- rhombohedral CoPd2PtTe6 in #148, at 1 gigapascals: DFT-PBEsol atomic volume 22.1 Å^3/atom
- W2ZrS5Te in P3m1: r2SCAN+D3(BJ) atomic volume 20.4 Å^3/atom
- tetragonal Hg2PbSiAs4 in #121: DFT-PBEsol atomic volume 26.8 Å^3/atom
- cubic Nb7Ni in #229: PET-OMat-S (machine-learned potential) atomic volume 17.4 Å^3/atom